PBE0-D3(BJ)//ωB97X-D3(BJ) predicts that the dissociative attachment process e + GaHCl2 → Cl + GaHCl⁻ in the gas phase (remark: not checked against measurements) has a reaction threshold energy from thermochemistry at 0 K of 2.39 eV.

PBE0-D3(BJ)//ωB97X-D3(BJ) gives the dissociative attachment process e + GeFCl → F + GeCl⁻ in the gas phase (remark: not checked against measurements) a reaction threshold energy from thermochemistry at 0 K of 3.98 eV.

ωB97M-V//ωB97X-D3(BJ) predicts that the dipolar dissociation (DD) channel e⁻ + BCl2(OH) → Cl⁻ + [BCl(OH)]⁺ + e⁻ (gas phase) (remark: not checked against measurements) has a reaction threshold energy from thermochemistry at 0 K of 8.56 eV.

r2SCAN-D4//ωB97X-D3(BJ) gives the gas-phase ion-pair formation e⁻ + SbH2(SiMe3) → SbH(SiMe3)⁺ (rearranged) + H⁻ + e⁻ (remark: not checked against measurements) a reaction threshold energy from thermochemistry at 0 K of 9.57 eV.

B2GP-PLYP-D3(BJ)//ωB97X-D3(BJ) gives the gas-phase dissociative ionization e⁻ + GaHMe → GaH⁺ + CH3 + 2 e⁻ (remark: not checked against measurements) a reaction threshold energy from thermochemistry at 0 K of 9.81 eV.

B2GP-PLYP-D3(BJ)//ωB97X-D3(BJ) gives the gas-phase dissociative ionization e⁻ + MoO2Et → Mo(O)Et + O⁺ + 2 e⁻ (remark: not checked against measurements) a reaction threshold energy from thermochemistry at 0 K of 20.68 eV.

PBE0-D3(BJ)//ωB97X-D3(BJ) gives dissociative electron attachment to gas-phase Al2Cl6 yielding AlCl3⁻ + AlCl3 (remark: not checked against measurements) a reaction threshold energy from thermochemistry at 0 K of -0.05 eV.

r2SCAN-D4//ωB97X-D3(BJ) gives the dissociative attachment process e + MnO2F → O + MnOF⁻ in the gas phase (remark: not checked against measurements; a ground state's spin is unsure) a reaction threshold energy from thermochemistry at 0 K of 2.39 eV.

ωB97M-V//ωB97X-D3(BJ) predicts that the gas-phase dissociative electron attachment e⁻ + disilazane → SiH3NHSiH2⁻ + H (remark: not checked against measurements) has a reaction threshold energy from thermochemistry at 0 K of 2.44 eV.

r2SCAN-D4//ωB97X-D3(BJ) predicts that dissociative ionization of gas-phase PbOCl by electron impact to give PbO⁺ + Cl + 2e⁻ (remark: not checked against measurements) has a reaction threshold energy from thermochemistry at 0 K of 11.21 eV.

r2SCAN-D4//ωB97X-D3(BJ) predicts that the gas-phase dissociative ionization e⁻ + Ru(allyl)I → Ru(allyl)⁺ + I + 2 e⁻ (remark: not checked against measurements) has a reaction threshold energy from thermochemistry at 0 K of 9.73 eV.

B2GP-PLYP-D3(BJ)//ωB97X-D3(BJ) predicts that the reaction GeHI(g) + e⁻ → GeH(g) + I⁻(g) (remark: not checked against measurements) has a reaction threshold energy from thermochemistry at 0 K of -0.08 eV.

r2SCAN-D4//ωB97X-D3(BJ) gives the dissociative attachment process e + BH2(NH2) → H + BH(NH2)⁻ in the gas phase (remark: not checked against measurements) a reaction threshold energy from thermochemistry at 0 K of 4.61 eV.

CCSD(T)//ωB97X-D3(BJ) gives the gas-phase ion-pair formation e⁻ + GeMeCl2 → GeMeCl⁺ + Cl⁻ + e⁻ (remark: not checked against measurements) a reaction threshold energy from thermochemistry at 0 K of 7.90 eV.

CCSD(T)//ωB97X-D3(BJ) gives the gas-phase dissociative electron attachment e⁻ + GaMe(NH2)2 → Ga(NH2)2 + CH3⁻ (remark: not checked against measurements) a reaction threshold energy from thermochemistry at 0 K of 3.34 eV.

ωB97M-V//ωB97X-D3(BJ) predicts that the gas-phase dissociative ionization e⁻ + SbHMe2 → SbMe2⁺ + H + 2 e⁻ (remark: not checked against measurements) has a reaction threshold energy from thermochemistry at 0 K of 10.26 eV.

PBE0-D3(BJ)//ωB97X-D3(BJ) predicts that the Br⁻ + AlBr2·py channel in gas-phase DEA to the pyridine adduct AlBr3·py (py: pyridine) (remark: not checked against measurements) has a reaction threshold energy from thermochemistry at 0 K of 1.20 eV.

CCSD(T)//ωB97X-D3(BJ) gives the gas-phase dissociative electron attachment e⁻ + SeHI → SeH + I⁻ (remark: not checked against measurements) a reaction threshold energy from thermochemistry at 0 K of -1.28 eV.

ωB97M-V//ωB97X-D3(BJ) predicts that the gas-phase dissociative ionization e⁻ + Ir(EtCp)(cod) → Ir(EtCp) + cod⁺ + 2 e⁻ (cod: 1,5-cyclooctadiene) (remark: not checked against measurements) has a reaction threshold energy from thermochemistry at 0 K of 13.74 eV.

ωB97M-V//ωB97X-D3(BJ) gives the gas-phase dissociative ionization e⁻ + ZrCp(OH)2 → Zr(OH)2 + Cp⁺ + 2 e⁻ (remark: not checked against measurements; a ground state's spin is unsure) a reaction threshold energy from thermochemistry at 0 K of 12.98 eV.

B2GP-PLYP-D3(BJ)//ωB97X-D3(BJ) predicts that the gas-phase dissociative ionization e⁻ + TiCl3(NEt2) → TiCl2(NEt2) + Cl⁺ + 2 e⁻ (remark: not checked against measurements) has a reaction threshold energy from thermochemistry at 0 K of 17.27 eV.

ωB97M-V//ωB97X-D3(BJ) predicts that the gas-phase reaction e + ScOBr → ScBr + O⁺ + 2e (remark: not checked against measurements; a ground state's spin is unsure) has a reaction threshold energy from thermochemistry at 0 K of 20.84 eV.

ωB97M-V//ωB97X-D3(BJ) predicts that the reaction SiCl2(PH3)(g) + e⁻ → SiCl(PH3)(g) + Cl⁻(g) (remark: not checked against measurements) has a reaction threshold energy from thermochemistry at 0 K of 0.66 eV.

r2SCAN-D4//ωB97X-D3(BJ) predicts that the gas-phase ion-pair formation e⁻ + ZrCl3(NHtBu) → ZrCl3⁻ + NHtBu⁺ (rearranged) + e⁻ (remark: not checked against measurements; a ground state's spin is unsure) has a reaction threshold energy from thermochemistry at 0 K of 7.76 eV.

r2SCAN-D4//ωB97X-D3(BJ) gives the OH⁻ + SnO(OH) fragmentation channel in DEA to gaseous SnO(OH)2 (remark: not checked against measurements) a reaction threshold energy from thermochemistry at 0 K of 1.25 eV.

ωB97M-V//ωB97X-D3(BJ) predicts that NiCl(g) + e⁻ → Ni⁻(g) + Cl(g) (remark: not checked against measurements; the double hybrid and the other functionals disagree; an electronic state is unsure) has a reaction threshold energy from thermochemistry at 0 K of 2.94 eV.

B2GP-PLYP-D3(BJ)//ωB97X-D3(BJ) predicts that the dipolar dissociation (DD) channel e⁻ + RuO3 → O⁻ + [RuO2]⁺ + e⁻ (gas phase) (remark: not checked against measurements) has a reaction threshold energy from thermochemistry at 0 K of 13.51 eV.

CCSD(T)//ωB97X-D3(BJ) predicts that the gas-phase dissociative ionization e⁻ + WOCl4 → WCl4 + O⁺ + 2 e⁻ (remark: not checked against measurements; some of this molecule's thresholds have a large triples correction) has a reaction threshold energy from thermochemistry at 0 K of 19.70 eV.

r2SCAN-D4//ωB97X-D3(BJ) gives dissociative electron attachment to gas-phase GeH(GeH3) producing GeH⁻ and GeH3 (remark: not checked against measurements) a reaction threshold energy from thermochemistry at 0 K of 0.92 eV.

CCSD(T)//ωB97X-D3(BJ) predicts that the dipolar dissociation (DD) channel e⁻ + TaCl3(OH) → Cl⁻ + [TaCl2(OH)]⁺ + e⁻ (gas phase) (remark: not checked against measurements) has a reaction threshold energy from thermochemistry at 0 K of 7.85 eV.

B2GP-PLYP-D3(BJ)//ωB97X-D3(BJ) gives the gas-phase ion-pair formation e⁻ + Ti(NH3) → Ti⁻ + NH3⁺ + e⁻ (remark: not checked against measurements) a reaction threshold energy from thermochemistry at 0 K of 10.77 eV.

r2SCAN-D4//ωB97X-D3(BJ) gives the dipolar dissociation (DD) channel e⁻ + BFCl → F⁻ + [BCl]⁺ + e⁻ (gas phase) (remark: not checked against measurements) a reaction threshold energy from thermochemistry at 0 K of 12.03 eV.